DFT results

[DD-RSH-CAM] aluminium sulfide (space group Cc, no. 9): calculated excess of the least direct gap over the band gap by DD-RSH-CAM = 0.03 eV
[r2SCAN+rVV10] Sn3GeTe4 (space group R3m, no. 160): density = 6.25 g/cm³, energy above competing phases = 19 meV/atom, cohesive energy = 3.27 eV/atom